Computed values

[HSEsol] CoLiF₄ (space group P2₁/c), FM state: calculated band-gap energy = 3.75 eV
[HSEsol] rutile (TiO₂): calculated band-gap energy = 3.27 eV; vs expt.: band gap = 3.05 eV (rutile, approximate)
[LAK] Cr₄C₃N (space group Pm3̄m), in the Nb₄C₃N lattice: calculated band-gap energy = 0.00 eV
[HSE06@PBE] AlAsO₄ (space group I4̄), uniaxially strained by -2% along [001]: calculated band-gap energy = 6.39 eV
[PBE] Ni₂CoPtSi₄ (space group Pm): calculated band-gap energy = 0.00 eV
[HSE06] ZrSnO₃ (space group R3m), +0.5% (0001) biaxial strain: calculated band-gap energy = 3.68 eV
[r2SCAN] ZnSiO₃ (space group Ibam), uniaxially strained by +0.75% along [100]: calculated band-gap energy = 4.04 eV
[PBE0] CaH2O2 (space group P-3m1), -1.5% biaxial strain in the (0001) plane: calculated band-gap energy = 6.89 eV